* SiO2/Si(001) (model 2), Si atom (bonded to 4 Si at 2.35 to 2.36 Å; 9.2 Å into the Si from the interface) in a stack: PBEsol ΔSCF on HSE06 geometries (remark: atoms' shifts narrowly missed their lab check; one small model of the interface; the frozen core made Si's shifts 12% too large in test molecules) ΔBE(Si 2p) vs. the mean in the Si interior 0.01 eV, Si 2p binding-energy shift in the initial-state approximation, referenced to the mean line inside the silicon 0.01 eV, total minus initial-state Si 2p core-level shift (both relative to the mean line inside the Si) 0.00 eV